Computed values

Within r2SCAN with spin–orbit coupling, Cr2CoIr5 (space group Amm2) is found to have a mL(Co) with spins along the c direction of 0.073 μ_B and a Co orbital moment for magnetization along the a axis of 0.077 μ_B.

CaBi2O4 (space group R-3m) was studied in r2SCAN+rVV10, where its effective mass of holes in the a–b plane equals 2.4 m0 and its hole effective mass along c equals 5.3 m0.

monoclinic La2PtSn3 (space group Cm, #8) was studied in r²SCAN (remark: metallic, and in good metals electrons carry most of the heat), where its ratio of bulk modulus to shear modulus equals 2.62, its longitudinal acoustic velocity equals 3.59 km/s, its transverse acoustic velocity equals 1.81 km/s, its vm equals 2.03 km/s, its Debye temperature (ΘD) equals 202 K and its κph,min equals 0.45 W m⁻¹ K⁻¹.

Within r²SCAN, cubic MnIr3 (space group Pm-3m, #221) is found to have a Mn 3d PDOS at EF (states/eV/Mn atom) of 0.59 and an Ir 5d PDOS at EF (states/eV/Ir atom) of 0.97.